DFT results

At the r2SCAN+rVV10 level, the reaction Co(CO)3(NO) → O* + C3CoNO3* at a full inhibitor layer of butanethiol (bound by BuSH → C4H9S* + ½ H2; 5.6 per nm²) on clean TiN(100) (in-plane cell area 1.78 nm²) (remark: an unconfirmed saddle; the inhibitors move aside, over an unknown barrier; the reference layer relaxed to a lower form) shows a d_TS(N–O), reacting atoms of 1.81 angstrom, a d_TS(N–Ti), reacting atoms of 1.96 angstrom and a d_TS(O–Ti), reacting atoms of 1.99 angstrom.

At the r2SCAN+rVV10 level, the reaction Mo(MeCp)(CO)2(NO) → O* + C8H7MoNO2* (Mo(MeCp)(CO)2(NO) = dicarbonyl(methylcyclopentadienyl)(nitrosyl)molybdenum) at a full inhibitor layer of aniline (bound by aniline → C6H6N* + ½ H2; 2.6 per nm²) on Mo(110) (clean surface) (in-plane cell area 1.54 nm²) (remark: other bonds change too; the inhibitors move aside, over an unknown barrier) shows a d_TS(N–O), reacting atoms of 1.64 angstrom, a d_TS(N–Mo), reacting atoms of 1.98 angstrom and a d_TS(O–Mo), reacting atoms of 2.14 angstrom.